First-principles data

Task: estimate the r2SCAN+SOC result for a neutral vacant Zr site (site 1 of 2) in Zr₃V₂C₅ (No. 166) (40-atom cell).
Answer: density of states within about 0.4 eV of the Fermi energy 0.365 states/eV per atom

Task: estimate the r2SCAN result for a Cs atom occupying a Ba lattice site in BaTiO₃ (No. 11) (1 in 6).
Answer: total spin moment per cell 1 μB and largest local magnetic moment (spin contribution) 0.469 μB

Q: What does LDA give for neutral Al on the Sb site (site 4 of 4) in In₆AlSb₇ (No. 44) (28-atom cell, from the pure elements) (remark: doubtful: it includes the strain energy of another functional's geometry)?
A: The energy of formation is 1.97 eV.

Task: estimate the PBEsol+DMFT result for monoclinic InVO₄ (No. 12).
Answer: largest paramagnetic-state d-shell local moment at long times 0.000 μB and instantaneous d-shell moment (maximum over sites) 1.479 μB

Task: estimate the PET-OMat-S (machine-learned potential) result for SrAg2Zn2 (P4/nmm).
Answer: cell volume per atom 22.5 A^3/atom

Q: What does PBEsol give for NbCu₂Zn₃ (No. 123) (remark: without LO-TO splitting)?
A: The highest Γ-point phonon frequency is 232 cm^-1.

Task: estimate the HSEsol result for CdHg₂Te₃ (No. 36).
Answer: cell volume per atom 34.0 A^3/atom

Q: What does r2SCAN give for a freestanding sheet of In₃GaSe₃S?
A: The unit-cell edge length a is 3.927 Å, the lattice constant b is 6.804 Å and the thickness excluding van der Waals radii is 5.215 Å.

Task: estimate the HISS result for the (001) face of BaHfSe₃ (No. 63) (10.4 Å film).
Answer: EA 3.20 eV

Task: estimate the SevenNet-0+D3(BJ) (machine-learned potential) result for a neutral vacant Sc site in ScGa₂AlN₄ (No. 65) (32-atom cell, from the pure elements).
Answer: energy of formation 8.42 eV

Task: estimate the rev-vdW-DF2 result for Pb substituting for Zr in ZrTe (P-6m2) (1 in 18) (remark: doubtful: it includes the strain energy of another functional's geometry).
Answer: substitution energy 2.98 eV

Task: estimate the HISS result for the (112̄0) face of Sc₄Pt₂AgZn (No. 166) (4.7 Å film).
Answer: density of states within about 0.2 eV of the Fermi energy 0.627 states/eV per atom